Calculated properties

tin substituting for indium near the interface of amorphous HfO2 on amorphous In3GaZn2O8, a-In3GaZn2O8 side, 0.9 Å from interface 2, site with 6 O nearest neighbors by HISS (remark: one site in one model; shallow levels aren't counted) => q for E_VBM ≤ EF ≤ E_CBM in a-In3GaZn2O8 1 e